Simulation summary

Formula & Case & Method & Remark & E_ads = E(surface + reactant) − E(surface) − E(reactant) [eV] \\
\hline
H/Ge(111) at a coverage of one H on every top-layer Ge atom & etch step (*Ge)3GeH + I(g) → (*Ge)3Ge• + HI(g) (I• taking H), 1.25 nm² slab model & HSE06-D3(BJ)//r2SCAN+rVV10 with a ωB97M-V cluster correction & not checked against measurements; its electronic state is in doubt; without the halogen atom's spin-orbit coupling & -0.39 \\